Task: estimate the r²SCAN result for cubic NaTl4Np3O12 [Im-3m].
Answer: theoretical band-gap energy 0.00 eV

Q: What does HSE06 give for K2CdVCl6 [Fm-3m]?
A: The theoretical band-gap energy is 2.94 eV.

Q: What does GW (G₀W₀@r2SCAN) give for Er2O2Se [P-3m1] (remark: 4f levels left out)?
A: The theoretical band-gap energy is 3.78 eV.

Task: estimate the HSE06 result for monoclinic TlBa2PuO6 [C2/m].
Answer: theoretical band-gap energy 2.07 eV

Task: estimate the r²SCAN result for orthorhombic Ca2IrPtAl4 [Amm2].
Answer: theoretical band-gap energy 0.00 eV

Task: estimate the HSE06 result for orthorhombic La2Ru3 [Fdd2].
Answer: theoretical band-gap energy 0.00 eV

Task: estimate the HSE06 result for hexagonal TlGaSiO4 [P6_3].
Answer: theoretical band-gap energy 5.36 eV

Q: What does r2SCAN+rVV10 give for RbPa2Br11 [I4/mcm]?
A: The theoretical band-gap energy is 2.22 eV.

Q: What does r2SCAN+rVV10 give for trigonal Pb5Bi2Te8 [P-3m1]?
A: The theoretical band-gap energy is 0.81 eV.

Q: What does HSE06 give for triclinic La6RhGe2S14 [P1]?
A: The theoretical band-gap energy is 1.60 eV.

Task: estimate the HSE06 result for rhombohedral Ra4ZrRu3O12 [R-3m].
Answer: theoretical band-gap energy 1.38 eV

Q: What does r²SCAN give for SrYAgSn [F-43m]?
A: The theoretical band-gap energy is 0.00 eV.

Q: What does HSE06 give for rhombohedral SnSb2Te4 [R-3m]?
A: The theoretical band-gap energy is 0.46 eV.

Task: estimate the r2SCAN+rVV10 result for Cs2Y2UTe6 [C2/m].
Answer: theoretical band-gap energy 0.78 eV

Q: What does HSE06 give for trigonal GeSiTe3 [P-31m]?
A: The theoretical band-gap energy is 0.00 eV.

Q: What does r²SCAN give for monoclinic TaSb3O8 [Pc]?
A: The theoretical band-gap energy is 2.80 eV.

Q: What does HSE06 give for tetragonal Na7O2I3 [I4/mmm]?
A: The theoretical band-gap energy is 3.56 eV.

Task: estimate the r²SCAN result for rhombohedral Sc4Rh2Ir [R-3m].
Answer: theoretical band-gap energy 0.00 eV

Q: What does HSE06 give for monoclinic Hf2TiSe4 [C2/m]?
A: The theoretical band-gap energy is 0.00 eV.

Task: estimate the HSE06 result for monoclinic La3Ga5NbO14 [C2].
Answer: theoretical band-gap energy 1.89 eV

Q: What does r2SCAN+rVV10 give for Ca8As5H [I-4]?
A: The theoretical band-gap energy is 1.62 eV.

Q: What does r²SCAN give for V4ZnAlC2 [P-6m2]?
A: The theoretical band-gap energy is 0.00 eV.

Q: What does HSE06 give for Tl2Sr3I8 [C2/m]?
A: The theoretical band-gap energy is 4.37 eV.

Q: What does HSE06 give for tetragonal Ba5Al3F19 [I4/m]?
A: The theoretical band-gap energy is 9.27 eV.

Q: What does HSE06 give for triclinic CuZn2WO6 [P1]?
A: The theoretical band-gap energy is 3.46 eV.

Task: estimate the HSE06 result for monoclinic BiZnF5 [P2_1/c].
Answer: theoretical band-gap energy 5.94 eV

Task: estimate the r²SCAN result for orthorhombic HfCr6Ga6 [Imm2].
Answer: theoretical band-gap energy 0.00 eV

Task: estimate the HSE06 result for monoclinic Cs3Ce2AgS6 [C2/m].
Answer: theoretical band-gap energy 1.82 eV

Task: estimate the HSE06 result for triclinic Zr2ON2 [P1].
Answer: theoretical band-gap energy 2.82 eV

Task: estimate the HSE06 result for Cu2Sb2S5 [C2/m].
Answer: theoretical band-gap energy 0.00 eV

Task: estimate the HSE06 result for monoclinic C8H12MgN2O8 [P2_1/c].
Answer: theoretical band-gap energy 5.71 eV

Task: estimate the HSE06 result for triclinic Ag6SeSF2 [P1].
Answer: theoretical band-gap energy 1.29 eV